DFT results

DFT (r2SCAN) gives ordered K0.5Li1.5S (P-3m1, #164) a total magnetic moment per atom of 0.00 μB per atom.
DFT (r2SCAN) gives NaAg2Cu2Fe5Se10 (P2, #3) a total magnetic moment per atom of 0.00 μB per atom.
r2SCAN+rVV10 predicts that MoMn3AlAs4 (Pm) (remark: the magnetic order is undecided) has a total magnetic moment per atom of 1.14 μB per atom.
r2SCAN+rVV10 predicts that CrNb2Se4 (C2/m, #12) has a total magnetic moment per atom of 0.00 μB per atom.